DFT results

With r2SCAN+U, we obtain for SrV2O5 in Pmmn, no. 59 (temperature: 600) (remark: without scattering by spins) a maximum directional κL at 600 K from the r2SCAN+U phonon Boltzmann transport equation of 5.03 W/(m·K), a r2SCAN+U BTE mean phonon thermal conductivity at 600 K neglecting phonon-isotope scattering of 3.76 W/(m·K), a lattice thermal conductivity along the a axis at 600 K from the Boltzmann transport equation with r2SCAN+U of 5.03 W/(m·K), a lattice thermal conductivity along the b axis at 600 K (BTE, r2SCAN+U) of 3.84 W/(m·K) and a c-axis lattice thermal conductivity at 600 K from the Boltzmann transport equation with r2SCAN+U of 2.38 W/(m·K).